Simulation summary

Task: estimate the ωB97X-D3(BJ) result for gaseous Co(CO)(NO)(py)⁻ (doublet, anion of: carbonyl(nitrosyl)(pyridine)cobalt).
Answer: Hirshfeld charge on the Co atom 0.06 e, Hirshfeld charge on the carbonyl ligand -0.18 e, Hirshfeld charge on the nitrosyl ligand -0.37 e, Hirshfeld charge on the pyridine ligand -0.50 e, Hirshfeld spin population on the Co atom -1.42 and Hirshfeld spin population on the carbonyl ligand 0.18